According to HSE, In7As3Te6 in F222, orthorhombic has a ΔE_f of -0.40 eV atom⁻¹.
At the r2SCAN+U level, Mg3VO4 in Cmmm, orthorhombic shows a ΔE_f of -2.81 eV atom⁻¹.
According to HSE, HfTi2O6 in Pbcn has a ΔE_f of -3.31 eV atom⁻¹.
According to HSE, PdGe2O6 in Pbcn, orthorhombic has a ΔE_f of -1.16 eV atom⁻¹.
According to r2SCAN+rVV10, CsNaPdP2 in Cmcm, orthorhombic has a ΔE_f of -0.62 eV atom⁻¹.
At the r2SCAN+D4 level, PtAu4H in R-3m, rhombohedral shows a ΔE_f of 0.03 eV atom⁻¹.
According to r2SCAN+rVV10, Rb2ZnGeTe4 in C2/c, monoclinic has a ΔE_f of -0.71 eV atom⁻¹.
According to r²SCAN, Sc2PtB3C3Bi in R3, rhombohedral has a ΔE_f of -0.45 eV atom⁻¹.
According to r²SCAN, lutetium nickel borocarbide in I4/mmm, tetragonal has a ΔE_f of -0.55 eV atom⁻¹.
According to r2SCANh, Hf2(CN2)F6 in P42/mcm has a ΔE_f of -2.92 eV atom⁻¹.
According to r²SCAN, Li2Ag3 in I4/mmm, tetragonal has a ΔE_f of -0.13 eV atom⁻¹.
At the HSE level, lead dioxide in Fm-3m, cubic shows a ΔE_f of -0.57 eV atom⁻¹. Experiment gives PbO2 (plattnerite, P42/mnm) a formation enthalpy of -277.4 kJ/mol (298.15 K).
At the r²SCAN level, Y5Si2Sb2 in Cmce shows a ΔE_f of -1.08 eV atom⁻¹.
At the r2SCAN+rVV10 level, tin diselenide in P42/nmc, tetragonal shows a ΔE_f of -0.38 eV atom⁻¹. As measured, SnSe2 (P-3m1) has a formation enthalpy of -121.34 kJ/mol.
At the r²SCAN level, Mg13Ti5O12N6 in C2/m, monoclinic shows a ΔE_f of -2.58 eV atom⁻¹.
At the vdW-DF-cx level, ScSbS3 in R3m, rhombohedral shows a ΔE_f of -1.11 eV atom⁻¹.